Simulation summary

Ti3HfN (Amm2, No. 38) by PET-OMAD-S (machine-learned potential) => atomic volume 15 A^3/atom
KAsF6 (potassium hexafluoroarsenate(V)) (R-3m, No. 166), (11-20) face, 11.2 Å thick by r²SCAN => ionisation energy 10.0 eV
AgCuIn2Te3S (Cm) by r²SCAN => density ρ 5.742 g/cm^3, average nearest-neighbor distance 2.497 Å, lattice parameter a 8.819 Å, lattice parameter b 8.698 Å, length of lattice vector c 7.522 Å, β angle of the conventional unit cell 125.1 °
GaCdSbTe (R3m, No. 160) by HSE12 => calculated widest band gap in the vicinity of the Fermi level 0.997 eV, calculated electronic gap between occupied and empty levels 0.997 eV
BiSnSbTe4 (P2/m, No. 10), isolated sheet, 2-layer slab by rev-vdW-DF2 => calculated minimum direct band gap 0.497 eV
Zn2AuLaSi (Imm2, No. 44), (100) face, 12.7 Å thick by GGA-PBEsol => surface formation energy 1.3 J/m^2
PdLaSi (P63/mmc, No. 194) by HSE06 => calculated band gap 0.0 eV
Al2CuTi3 (P2/m, No. 10), Mn incorporated on the Cu sublattice, 1 out of 4 by LDA => electronic density of states near the Fermi level (within about 0.4 eV) 0.954 states/eV per atom
ordered Mg0.2Zn0.8Rh (P4/mmm, No. 123), Al incorporated on the Zn sublattice (site 2 of 2), 1 out of 16 by r²SCAN => substitutional energy -1.7 eV
Ta3MoN4 (P2/m), B substituting for N (next to 1 Mo and 5 Ta), 1 in 16 by HSE06 => electronic density of states near the Fermi level (within about 0.4 eV) 0.251 states/eV per atom
TiSiO4 (titanium orthosilicate) (P-421m, No. 113) by SevenNet-0 (machine-learned potential) => stiffness matrix element C44 131.6 GPa, νH 0.269, polycrystalline P-wave velocity 10.06 km s⁻¹, aggregate shear-wave velocity VS 5.657 km s⁻¹, Debye temperature (elastic) 890.6 K
YB6 (Pm-3m), Sb substituting for Y, 1 in 8 by HSE06 => electronic density of states near the Fermi level (within about 0.4 eV) 0.172 states/eV per atom
AlIn3N3As (P3m1, No. 156), S incorporated on the As sublattice, 1 out of 4 by r2SCAN+rVV10 => electronic density of states near the Fermi level (within about 0.4 eV) 0.048 states/eV per atom
Hg3Te2Cl2 (I213, No. 199), As incorporated on the Te sublattice, 1 out of 8 by LDA => net spin magnetic moment per cell 1 μB, largest local spin magnetic moment μ_spin 0.400 μB
SnMgNa2Se4 (I-4, No. 82), (100) face, 17.2 Å thick by HISS => calculated band gap 2.8 eV
Heusler InPd2Er, neutral In-on-Er antisite defect, 32-atom supercell, elemental reference states by PET-OMat-S (machine-learned potential) => formation energy E_f 1.2 eV